Simulation summary

compound & case & method & remark & Ru 3d5/2 core-level shift with respect to the substrate line [eV] \\
\hline
RuAl(110) (clean surface) & surface Ru atom (bonded to 6 Al and 4 Ru, and to N of the adsorbate; 0.3 Å above the adsorbate-free surface's top heavy atom; one of 2 alike) beside intact adsorbed ZrCp(NMe2)3, θ = 1.00 nm⁻² & PBEsol ΔSCF on r2SCAN+rVV10 geometries & its lab check passed, but had no case like this & 0.29 \\